Calculated properties

DFT (r2SCAN) predicts that Au4CuMn [No. 12] has a number of electrons in occupied 3d states per Mn atom of 5.5, a Mn 3d-band center vs. EF (occupied states) of -3.44 eV, a number of electrons in occupied 3d states per Cu atom of 9.8, a Cu 3d-band center vs. EF (occupied states) of -2.48 eV, a number of electrons in occupied 5d states per Au atom of 9.7 and an Au 5d-band center vs. EF (occupied states) of -4.69 eV.